lead bromide (PbBr2), ultrathin sheet, two layers, parallel, Br over Pb; DFT-r2SCAN; CBM depth below vacuum: 4.1 eV
bismuth selenide (Bi2Se3), ultrathin sheet, two layers, parallel, Se over a deeper Se; DFT (LDA); CBM depth below vacuum: 5.3 eV
BiSbSe2Te, ultrathin sheet, two layers, turned 180°, Se over Se; PBE+D3; CBM depth below vacuum: 4.7 eV
ZrAsBr, ultrathin sheet, two layers, parallel, As over As; PBE+D3(BJ) (remark: doubtful); CBM depth below vacuum: 3.6 eV
antimony selenide (Sb2Se3), ultrathin sheet, two layers, parallel, Se over Sb; revPBE+D3(BJ); CBM depth below vacuum: 4.7 eV
GaTe, sheet, two layers, turned 180°, Te over a hollow; r2SCAN+rVV10; CBM depth below vacuum: 3.9 eV
GaInTe2, ultrathin sheet, two layers, parallel, Te over a hollow; HSEsol (remark: doubtful); CBM depth below vacuum: 4.0 eV
GaInS2, ultrathin sheet, two layers, parallel, S over a hollow; DFT (LDA) (remark: doubtful); CBM depth below vacuum: 5.1 eV
GaInSSe, ultrathin sheet, two layers, parallel, Se over In; PBE+D3(BJ) (remark: doubtful); CBM depth below vacuum: 4.9 eV
BiSbTe3, sheet, two layers, parallel, Te over a deeper Te; DFT-r2SCAN (remark: doubtful); CBM depth below vacuum: 4.4 eV
WSeTe, ultrathin sheet, two layers, turned 180°, Te over Se; DFT-r2SCAN (remark: doubtful); CBM depth below vacuum: 4.6 eV
indium monoselenide (InSe), ultrathin sheet, two layers, turned 180°, Se over a hollow; PBE+D4; CBM depth below vacuum: 4.6 eV
GaSe, sheet, two layers, turned 180°, Se over a hollow; DFT-HSE06; CBM depth below vacuum: 3.6 eV
WSSe, sheet; LAK (remark: doubtful); CBM depth below vacuum: 3.1 eV
MoTe2, sheet; DFT-PBE; CBM depth below vacuum: 3.7 eV
In2SeS, ultrathin sheet, two layers, turned 180°, Se over S; DFT-HSE06 (remark: doubtful); CBM depth below vacuum: 4.5 eV